Calculated properties

Within HSE06 on r2SCAN+rVV10 geometries, polar o-HfO2 with 6.25% of the cations replaced by Al and 1.56% of the O sites left vacant as compensation ((001) layer under equibiaxial strain of -2%, one Hf30Al2O63 special quasi-random cell, domain-wall-free switching with interchange of spacer and polar sublayers) (remark: not checked against measurements) is found to have a polarisation switching barrier of 61.9 meV per formula unit.
near-interface N vacancy in Al2O3/GaN(0001) (depth 3.5 Å in GaN, interface 2 = N-polar (000-1) GaN meeting Al2O3, 4 Ga nearest neighbours) was studied in r2SCAN meta-GGA (remark: one site in one model; one charge is only metastable; the same calculation in HSE06 missed its lab check), where its E(+1/0) − EV, with EV of GaN equals 2.42 eV, its E(+1/-1) − EV, with EV of GaN equals 2.45 eV and its E(0/-1) − EV, with EV of GaN equals 2.49 eV.
V_O filled by one H in low-density amorphous InGaZnO4 (mass density 5.24 g/cm³) (defect charge -1, In–H bond of 1.75 Å, H to nearest O 2.51 Å) was studied in r2SCAN meta-GGA (remark: a learned potential made the glass; this method's wavenumbers just missed their lab check), where its highest H vibrational frequency in the harmonic approximation equals 1700 1/cm and its H Bader charge equals -0.43 e.
tetragonal (P42/nmc) Hf0.5Zr0.5O2 with Nb on 12.5% of the cation sites and compensating vacancies on 3.12% of the cation sites (stress-free, one quasi-random Zr14Hf13Nb4O64 cell) was studied in DFT (PBEsol) (remark: the same calculation in r2SCAN+rVV10 missed its lab check; the tetragonal cell is distorted, and is tetragonal only on average; linear only in small fields), where its orientationally averaged static dielectric constant, clamped cell equals 47.1, its smallest principal component of the clamped static dielectric tensor equals 22.4, its median principal value of the static relative permittivity tensor, constant strain equals 56.7 and its largest principal static εr at constant strain equals 62.2.
Within RPBE//rev-vdW-DF2, the reaction Ru(CO)5(g) + 2 [Al(CH3)2Cl]2(g) → RuAl2(s) + 2 Al(CH3)Cl2(g) + 5 CO(g) + 6 CH3(g) (remark: this method missed its lab check, putting depositions too far uphill) is found to have a ΔE_elec of reaction of 13.37 eV, a Gibbs free energy of reaction at 200 °C and 1 bar partial pressure of each gas of 5.63 eV, a Gibbs free energy of reaction at 300 °C and 1 bar partial pressure of each gas of 4.21 eV and a Gibbs free energy of reaction at 400 °C and 1 bar partial pressure of each gas of 2.81 eV.
(Mg, Ta) co-doped layered hexagonal GaN with 33.3% Mg and 16.7% Ta on the cation sites, layers held flat (stress-free, Ga24Mg16Ta8N48 SQS supercell, one configuration) was studied in r2SCAN+rVV10 (remark: not checked against measurements), where its energy relative to the wurtzite phase equals 109.9 meV per formula unit.
gaseous Sn(N(CH3)2)Cl3 was studied in ωB97X-D3(BJ), where its μ_tot equals 2.91 D.
Re2Al (I4/mmm, #139) (stoichiometric composition) was studied in RPBE + transition-state theory with an assumed prefactor (remark: the same calculation in r2SCAN missed its lab check on diffusion in compounds; the path's top is no true saddle, so the barrier is a little low; a lower path may exist), where its Arrhenius activation energy of the basal-plane mass-transport diffusion coefficient of Re (not the tracer coefficient) at 300 °C equals 4.34 eV, its log10[D_Re (cm² s⁻¹)] for net mass transport, not tracer diffusion, at 100 °C, ⊥ c equals -59.2, its log10[D_Re (cm² s⁻¹)] for net mass transport, not tracer diffusion, at 300 °C, ⊥ c equals -38.7 and its log10[D_Re (cm² s⁻¹)] for net mass transport, not tracer diffusion, at 400 °C, ⊥ c equals -33.1.
The etch step (*Si)(*SiH)SiF2 + HF(g) + HF(g) → (*SiH)SiF3 + *SiH + HF(g) (HF breaking the Si-Si back bond, with a second HF as the proton's relay; once the site has reacted with 1 HF) on Si(110), with one H on each top Si atom (1.25 nm² cell) was studied in r2SCAN+rVV10 (remark: its k-points omit Γ, so the gap may be too wide), where its highest occupied level of the slab relative to the vacuum level before reaction equals -5.50 eV, its pre-reaction lowest unoccupied energy level of the slab with respect to vacuum equals -3.45 eV, its highest occupied energy level of the slab relative to vacuum after the reaction step and removal of any gaseous product equals -5.77 eV and its position of the slab's lowest empty electronic level after the step and loss of any gaseous product (vacuum level set to zero) equals -3.66 eV.
Within r2SCAN meta-GGA, a V_O defect in the TaN(001)–a-Al2O3–TaN(001) sandwich (site coordinated to 2 Al and 1 Ta, 1.9 Å from the electrode's surface plane at interface 1, 8.0×10¹³ cm⁻²) (remark: one site in one model) is found to have a d_min(Al–Ta) across the vacancy of 2.89 Å.
atomic Cl adsorbed on Rh(111) was studied in rev-vdW-DF2, where its adsorption zero-point energy difference, adsorbed minus free state equals 0.03 eV, its Bader net charge Q_ads equals -0.36 e, its Δφ on adsorption at 1.01 nm² per adsorbate equals -0.06 eV and its highest harmonic vibrational frequency of the adsorbate equals 232 1/cm.
Within optB88-vdW//r2SCAN+rVV10, the reaction [C4H11O2Si]* + Mo(CO)6 → [C4H11O2Si]Mo(CO)5* + CO at a full inhibitor layer of butyltrihydroxysilane (bound by Si(nBu)(OH)3 + H* → SiC4H11O2* + H2O; 2.8 per nm²) on a-SiO2 (4.1 OH/nm²) (1.45 nm² periodic slab model) (remark: not checked against measurements; one patch of a glass that a learned potential made; the slab has a lower form) is found to have a reaction energy from the separated reactants to the adsorbed products of 0.10 eV.